Computed values

Crystal; Symmetry; Method; Energy relative to the fcc structure [meV/atom]
Xe; Im-3m; PET-OMAD-S+D3(BJ) (machine-learned potential); 8.84